Q: What does r²SCAN+rVV10 give for SrBe3O4 (P-62c)?
A: The bulk modulus B is 150 GPa.

Q: What does r2SCAN give for TmPt8 (I4/mmm)?
A: The bulk modulus B is 235 GPa.

Q: What does PBEsol give for Ta2RhH2 (I4/mmm)?
A: The bulk modulus B is 242 GPa.

Task: estimate the r2SCAN result for Sc2OsZn (Fm-3m).
Answer: bulk modulus B 129 GPa

Q: What does r²SCAN+rVV10 give for FePdSb6 (C2/m)?
A: The bulk modulus B is 92 GPa.

Q: What does r2SCAN give for Fe15Ir (Pm-3m)?
A: The bulk modulus B is 186 GPa.

Q: What does r2SCAN give for Ti2Ni (Fd-3m)?
A: The bulk modulus B is 151 GPa.

Q: What does r2SCAN give for Sc3Sb2Te (Immm)?
A: The bulk modulus B is 69 GPa.

Task: estimate the r2SCAN result for La5Ir19P12 (P-62m).
Answer: bulk modulus B 217 GPa

Task: estimate the r²SCAN+rVV10 result for Ge3Te2Se (P-3m1).
Answer: bulk modulus B 59 GPa

Task: estimate the PBEsol result for MnP-type MoAs (Pnma).
Answer: bulk modulus B 192 GPa

Task: estimate the r2SCAN result for Mg5Cd2In5 (C2/m).
Answer: bulk modulus B 47 GPa

Q: What does r2SCAN give for CaAg2 (P6_3/mmc)?
A: The bulk modulus B is 61 GPa.

Q: What does r2SCAN give for Li2La3Al9 (Immm)?
A: The bulk modulus B is 62 GPa.

Q: What does r2SCAN give for Ru16SnSi15 (Fm-3m)?
A: The bulk modulus B is 271 GPa.

Q: What does r²SCAN+rVV10 give for MgHg2Cd2Te5 (Cm)?
A: The bulk modulus B is 42 GPa.

Task: estimate the r2SCAN result for CrGe15Te8Se8 (P1).
Answer: bulk modulus B 28 GPa

Q: What does r2SCAN give for Pr2SiP (Cmcm)?
A: The bulk modulus B is 77 GPa.

Q: What does r2SCAN give for Sc3ReSi3 (Pnma)?
A: The bulk modulus B is 128 GPa.

Task: estimate the r²SCAN+rVV10 result for Na3BS3 (C2/c).
Answer: bulk modulus B 25 GPa

Q: What does r2SCAN give for NbMnPd6 (P4/mmm)?
A: The bulk modulus B is 183 GPa.

Task: estimate the r2SCAN result for KTP-type KSnO(AsO4).
Answer: bulk modulus B 71 GPa

Task: estimate the r2SCAN result for Sr3MgSn3 (C2/m).
Answer: bulk modulus B 37 GPa

Q: What does r2SCAN give for Cu2CdSnTeSe3 (Cm)?
A: The bulk modulus B is 57 GPa.